Computed values

* cubic double perovskite Sr2MgTeO6 (space group Fm-3m): r2SCAN meta-GGA rate of change of the band gap with pressure 62.7 meV/GPa, calculated hydrostatic deformation potential of the gap (dE_g/dlnV) -8.53 eV, calculated aV (lowest direct gap) -8.53 eV, bulk modulus 136 GPa
* Cl2Nd2O7Ta2 (space group No. 12): r2SCAN meta-GGA ⟨q_Bader⟩(Nd) 2.23 e, ⟨q_Bader⟩(Ta) 3.03 e, ⟨q_Bader⟩(O) -1.29 e, ⟨q_Bader⟩(Cl) -0.75 e
* Bi4PtRh2 (space group No. 43): r2SCAN meta-GGA DOS(EF) 0.67 per eV per atom
* delafossite AgCoO2 (space group No. 166): r2SCAN + SOC r2SCAN+SOC band gap 1.08 eV
* F7O5V4 (space group No. 1): r2SCAN+U ⟨q_Bader⟩(V) 2.34 e, ⟨q_Bader⟩(O) -0.88 e, ⟨q_Bader⟩(F) -0.70 e
* La2Ni3P4Rh (space group No. 115): r2SCAN meta-GGA minimum Ni–P interatomic distance 2.29 Å, minimum Rh–P interatomic distance 2.42 Å, minimum La–P interatomic distance 3.06 Å
* C15H11Cl2NO4 (space group P-1): r2SCAN+rVV10 hole mass mh at 9° off the b-axis 12 m₀
* Ca6O8V (space group No. 139): r2SCAN+U formation energy per atom -3.15 eV atom⁻¹